Simulation summary

Ni$_{2}$Ga$_{2}$Sn in P-3m1, -1.5% biaxial strain in the (0001) plane by r2SCAN-L (remark: doubtful) → strain-induced change in total energy 5.921 meV atom⁻¹
AlIn$_{3}$P$_{3}$Sb in Pm, +2.4% uniaxial strain along [100] by r2SCAN+SOC → strain-induced change in total energy 2.923 meV atom⁻¹, σ$_{uniaxial}$ (tensile > 0) 1.520 GPa
SrSiO$_{3}$ in Pm-3m, -1.5% uniaxial strain along [110] by MACE-MPA-0+D3(BJ) (machine-learned potential) → strain-induced change in total energy 2.892 meV atom⁻¹, σ$_{uniaxial}$ (tensile > 0) -6.365 GPa
BaAg2TiF8 in P2/m, +1.5% biaxial strain in the (100) plane by r2SCAN+rVV10 → strain-induced change in total energy 2.007 meV atom⁻¹, average of the two in-plane principal stresses (tension taken as positive) 1.355 GPa
Ba$_{2}$LaTaO$_{6}$ in R-3, +1.2% biaxial strain in the (10-10) plane by DFT-PBEsol → strain-induced change in total energy 0.841 meV atom⁻¹, average of the two in-plane principal stresses (tension taken as positive) 1.695 GPa
hcp Fe in P6$_{3}$/mmc, +1.5% biaxial strain in the (11-20) plane, other dimensions held by EAM (force field) → strain-induced change in total energy 2.615 meV atom⁻¹, average of the two in-plane principal stresses (tension taken as positive) 2.116 GPa
InGaAlAs3 in P3m1, -3% uniaxial strain along [0001] by DFT-r2SCAN → strain-induced change in total energy 8.884 meV atom⁻¹, σ$_{uniaxial}$ (tensile > 0) -3.813 GPa
YCo$_{2}$P$_{2}$ in I4/mmm, -2.4% biaxial strain in the (100) plane by SevenNet-l3i5 (machine-learned potential) → strain-induced change in total energy 15.45 meV atom⁻¹, average of the two in-plane principal stresses (tension taken as positive) -7.877 GPa